PBE0-D3(BJ)/SMD//B3LYP-D4 with no outer waters predicts that the aqueous conversion of [In(NO3)2(H2O)4]⁺ (octahedral, singlet, ligand bound by 2 O) to [In(NO3)2(H2O)3]⁺ (pentagonal bipyramidal, singlet, ligand bound by 4 O) (balanced by liquid water; ligand, in any protonation state: nitrate) (remark: not checked against measurements) has a ΔG°(25 °C) of -4.2 kJ/mol.

optB88-vdW//rev-vdW-DF2 predicts that SiBrI adsorbed on the (110) facet of Mo3Si with Si as the terminating layer (remark: the same calculation in rev-vdW-DF2 missed its lab check; some starts fell apart, so it may be short-lived) has a ΔEf [HBr(g)/SiH4(g)/HI(g)/H2(g) reference] of -2.85 eV.

rev-vdW-DF2 on r2SCAN+rVV10 geometries predicts that single K adatom on a free-standing pristine 1H-MoS2 monolayer (remark: the same calculation in r2SCAN+rVV10 missed its lab check) has an adsorption energy at the most stable site, relative to the isolated atom (positive = bound) of 1.62 eV and a transition-state energy for penetration relative to the free atom of 8.74 eV.

optB88-vdW on rev-vdW-DF2 geometries predicts that an ordered monolayer of the thiol C11H24S (R-SH → RS* + ½ H2, R = undecyl) on pristine Cu(111) (coverage 3.64 molecules nm⁻², 1 per surface cell) (remark: not checked against measurements; noisy by about 0.05 eV) has a surface work function prior to functionalisation of 5.08 eV.

RPBE//PBE0-D3(BJ) gives the gas-phase reaction SiHCl3 → SiCl3 + H (remark: not checked against measurements) an enthalpy change for the reaction at 298 K of 345.1 kJ/mol.

HSE06 gives interstitial O in non-crystalline In2O3 (at a site where it rests at charge 0 as a peroxide ion, with O bonded to In at 2.17 Å, In at 2.46 Å, In at 2.46 Å, and O bonded to In at 2.12 Å, In at 2.22 Å, Fermi level at the conduction band minimum, against ½O2) (remark: a learned potential made the glass; not checked against measurements, and a related check on crystals missed; one site in one model; includes a lasting rearrangement of the glass) an energy of formation for charge state 0 of 0.90 eV and an energy of formation for charge state -2 of 0.20 eV.

r2SCAN+rVV10 predicts that a shorted capacitor of polar (Pca21) HfO2 (001) between W-ended WN(0001) electrodes (8 cation planes thick, NiAs-type WN strained to fit the film, abrupt single-domain model, polarization counted from cubic fluorite) (remark: the same calculation in HSE06 missed its lab check; the electrode is strained by up to 6.7%) has a conduction-band offset from the electrode Fermi level (P away from the interface) of 1.64 eV, an EC − EF at the interface that the polarisation points towards of 2.05 eV, a hole barrier height for polarization directed away from the interface of 3.34 eV and a hole injection barrier at the electrode to which the polarization points of 2.93 eV.

r²SCAN gives a Ni interstitial defect in zinc-blende GeSi (ordered model, charge q = 0) (remark: rough, as an atom is too loosely held to be harmonic) a Ni–Si stretching force constant for the 3 nearest Si neighbors of 3.7 eV/Å² and a Ni–Ge stretching force constant for the 3 nearest Ge neighbors of 3.2 eV/Å².